DFT results

compound	symmetry	system	functional	remark	result
alpha-quartz SiO2	No. 154	O_i–Hf_Si, charge -1, spin 1/2, about C1 symmetry, nucleus: O with 1 Si at 1.79 Å, 1 Hf at 2.04 Å and 1 O at 2.05 Å, part of the defect and with the most spin	DD-PBE0 on HSE06 geometries	-	¹⁷O Fermi contact term -38.2 MHz; anisotropic ¹⁷O hyperfine coupling constant b (A∥ = a + 2b) -101 MHz; eQV_zz/h at the ¹⁷O nucleus -9.19 MHz; atomic spin population (Voronoi partitioning) 0.603 electrons
α-Al2O3	R-3c	C on O's site, charge +3, spin 1/2, about C1 symmetry, nucleus: O with 4 Al at 1.85 to 1.97 Å, 2.52 Å from the atom with the most spin	r2SCAN on HSE06 geometries	in a test radical the isotropic part was over 25% off the all-electron value	¹⁷O Fermi contact term -17.6 MHz; anisotropic ¹⁷O hyperfine coupling constant b (A∥ = a + 2b) -8.31 MHz
monoclinic HfO2	No. 14	W_i center, charge -1, spin 1/2, about C1 symmetry, nucleus: O with 4 Hf at 2.15 to 2.30 Å and 1 W at 2.28 Å, 2.28 Å from the atom with the most spin	r2SCAN on HSE06 geometries	in a test radical the isotropic part was over 25% off the all-electron value	¹⁷O Fermi contact term -8.51 MHz; anisotropic ¹⁷O hyperfine coupling constant b (A∥ = a + 2b) -1.55 MHz